DFT results

Q: What does r²SCAN+rVV10 give for ZnF₂(100) on a SnO₂(100) substrate, coincidence cell 2?
A: The ideal work of separation is 2.39 J/m2, the shortest distance across the interface is 1.93 Å and the interface dipole potential is -0.0426 eV.

Q: What does r²SCAN+rVV10 give for YCu₅(101̄0) on a SnO₂(101) substrate, coincidence cell 2 (remark: this method failed a lab check: work of separation)?
A: The ideal work of separation is 3.57 J/m2.

Task: estimate the r²SCAN+rVV10 result for CaO₂H₂(0001) on a SrF₂(111) substrate.
Answer: ideal work of separation 0.412 J/m2, shortest distance across the interface 1.69 Å and interface dipole potential -1.14 eV

Task: estimate the r²SCAN+rVV10 result for BiOCl(001) on an AuBr(001) substrate.
Answer: ideal work of separation 0.181 J/m2, shortest distance across the interface 3.38 Å and interface dipole potential 0.00242 eV

Q: What does r²SCAN+rVV10 give for cubic CdS(110) on a ScAlO₃(001) substrate, coincidence cell 2?
A: The ideal work of separation is 0.792 J/m2, the shortest distance across the interface is 2.20 Å and the interface dipole potential is 0.240 eV.

Task: estimate the r²SCAN+rVV10 result for Li₂Te(111) on a CdTe(111)A substrate, coincidence cell 3.
Answer: ideal work of separation 0.539 J/m2, shortest distance across the interface 2.78 Å and interface dipole potential -1.02 eV

Task: estimate the r²SCAN+rVV10 result for NiSi(001) on a ZnF₂(100) substrate (remark: this method failed a lab check: work of separation).
Answer: ideal work of separation 1.27 J/m2

Task: estimate the r²SCAN+rVV10 result for ZnSe(110) on a CoAl₂O₄(110) substrate.
Answer: ideal work of separation 1.07 J/m2, shortest distance across the interface 1.95 Å and interface dipole potential 0.144 eV

Task: estimate the r²SCAN+rVV10 result for cubic CdS(100) on a PbS(100) substrate.
Answer: ideal work of separation 0.635 J/m2, shortest distance across the interface 2.62 Å and interface dipole potential 0.356 eV

Q: What does r²SCAN+rVV10 give for HfIr₃(111) on an AlN(112̄0) substrate (remark: this method failed a lab check: work of separation)?
A: The ideal work of separation is 2.79 J/m2.

Task: estimate the r²SCAN+rVV10 result for Mg₂SiO₄(101) on a Zn₂SnO₄(101) [spinel (111)] substrate.
Answer: ideal work of separation 2.16 J/m2, shortest distance across the interface 1.93 Å and interface dipole potential -0.0708 eV

Q: What does r²SCAN+rVV10 give for BaZnF₄(110) on a SrTiO₃(110) substrate?
A: The ideal work of separation is 1.29 J/m2, the shortest distance across the interface is 2.08 Å and the interface dipole potential is 0.0657 eV.